1. N interstitial in an Ru(0001)/amorphous HfO2/Ru(0001) stack, 1.0 Å from the terminating plane of the electrode at interface 1, density per area 10.5×10¹³ cm⁻²: DFT-PBEsol (remark: one site in one model; not checked against measurements) E^f at EF of the metal electrode, vs. N2 molecules -1.57 eV
2. hydroxylated monoclinic HfO2(-111) surface (2.3 terminal OH/nm², 2.3 bridging OH/nm²), O atom (bonded to C, and to Hf of the surface) of intact adsorbed CF3COOH, θ = 0.76 nm⁻²: r2SCAN ΔSCF on r2SCAN+rVV10 geometries (remark: not checked against measurements; at best metastable, as a reacted form is lower; a bond of the surface opens) O 1s XPS chemical shift referenced to the O atom bonded to C in the free CF3COOH molecule -3.15 eV, initial-state O 1s chemical shift referenced to C-bonded O in the free CF3COOH molecule -1.22 eV, final-state contribution to the O 1s core-level shift relative to O bonded to C in gas-phase CF3COOH -1.93 eV
3. dissociation of adsorbed CH2N into adsorbed HCN and H on Mo(111): harmonic transition-state theory on optB88-vdW//rev-vdW-DF2 (remark: the same calculation in rev-vdW-DF2 missed its lab check on barriers) decadic logarithm of the forward rate coefficient in s⁻¹ at 200 °C 8.5, decadic logarithm of the forward rate coefficient in s⁻¹ at 300 °C 9.3, decadic logarithm of the forward rate coefficient in s⁻¹ at 400 °C 9.9, log10 of the backward rate constant in site⁻¹ s⁻¹ at 300 °C and unit coverages 4.6
4. gaseous InMe(NCO), name: (isocyanato)(methyl)indium: ωB97X-D3(BJ) zero-point energy correction 1.302 eV, lowest harmonic wavenumber ν̃_min 29 cm^-1, highest ν_harm 3201 cm^-1
5. wurtzite-structure GaN with 8.33% of its cation sites occupied by In, zero stress, one Ga44In4N48 SQS supercell, best unconstrained minimum-energy path found for switching 48 f.u.: r2SCAN+rVV10 transition-state cell volume normalised by the number of cation sites 23.80 Å^3, c/a (TS) 1.642, calculated Eg (at the transition state) 1.9 eV
6. O interstitial near the amorphous Al2O3/amorphous InGaZnO4 interface, 3.9 Å into the amorphous InGaZnO4 from interface 1, bonded to 1 Ga + 2 O at charge +2, bonded to 1 Ga + 2 In at charge -2: hybrid DFT (HSE06) (remark: one site in one model; its depth differs with its charge; this method missed its lab check) isotropic hyperfine coupling constant A_iso of the 17O nucleus with the most spin density, charge state +1 -45.7 MHz
7. rutile GeO2 in P42/mnm, Si on Ge's site next to a vacancy of Ge, in its lowest form at each charge: DD-r2SCAN (remark: not checked against measurements) trap level Et − Ev (2-/3-) 2.51 eV, ∂(ε(-2/-3) − E_VBM)/∂P 8 meV/GPa, pressure derivative of the (-2/-3) level depth below the conduction-band minimum 44 meV/GPa
8. WC in P-6m2, H migration by the interstitial mechanism, no tunneling, in the fastest direction, along [001], under 1 bar of H2, as if the solution stayed dilute and no compound formed: r2SCAN + harmonic transition-state theory (remark: not checked against measurements) log10 P (permeability in atoms/m/s, T = 100 °C) 1.9, log10 P (permeability in atoms/m/s, T = 400 °C) 9.9, log10 P (permeability in atoms/m/s, T = 800 °C) 13.7
9. coherently strained Zn on Au(110): r2SCAN+rVV10 (remark: this method missed its lab check on wetting; includes a change of the substrate itself; a form with a torn or sheared substrate is lower) film growth energy per atom for ML 1 with unstrained bulk metal as the reference (negative sign = wetting) -0.56 eV, change in surface energy on adding the first monolayer, relative to the bulk metal -0.75 J/m2, Eb per atom at 1 ML vs. free atoms (positive = bound) 2.24 eV, energy change per atom on swapping the first monolayer with the substrate's outermost layer 0.03 eV
10. (0001) face of alpha-quartz SiO2 bearing 9.7 geminal silanols per square nanometer, etch step (*O)Si(OH)3 + HF(g) → *OH + SiF(OH)3(g) (HF breaking the last Si-O back bond; once the site has reacted with 1 H2O), in-plane cell area of 1.44 nm²: RPBE//r2SCAN+rVV10 (remark: r2SCAN+rVV10 missed its lab check on barriers) activation energy Ea with respect to the adsorbed reactant state 1.46 eV, transition-state energy relative to the separated reactants 1.38 eV, reverse barrier from the adsorbed products 2.36 eV, max(E_later − E_earlier) over all pairs of states on the reaction pathway, desorption included 1.46 eV
11. a-Si3N4 with an areal density of 4.3 per nm² for NH2 and 4.3 per nm² for NH, Mo(CO)6 adsorbed on a full inhibitor layer of trichloro(propyl)silane (bound by Si(nPr)Cl3 + H* → SiC3H7Cl2* + HCl; 2.6 per nm²), less one molecule per cell,, supercell area of 1.16 nm²: transition-state theory on r2SCAN+rVV10 (remark: not checked against measurements; one patch of a glass that a learned potential made; the slab has a lower form; with estimated vibrations) activation energy of non-dissociative desorption at 250 °C (Arrhenius) 0.41 eV, log10 of the prefactor of molecular desorption in s⁻¹ at 250 °C 16.4, log10 of the first-order rate constant for molecular desorption in s⁻¹ at 150 °C 11.5, log10 of the first-order rate constant for molecular desorption in s⁻¹ at 250 °C 12.5, log10 of the first-order rate constant for molecular desorption in s⁻¹ at 350 °C 13.1
12. 4H-SiC in P63mc, As on Si's site next to interstitial N, 4H polytype, charge +1, spin 1/2, on the quasi-cubic site of Si, about C1 symmetry, nucleus: N with 1 C at 1.35 Å and 2 Si at 1.70 to 1.72 Å, part of the defect, 1.35 Å from the atom with the most spin: r2SCAN on HSE06 geometries (remark: in a test radical the isotropic part was over 25% off the all-electron value) isotropic ¹⁴N hfcc 2.52 MHz, b(¹⁴N) in A∥ = a + 2b 4.87 MHz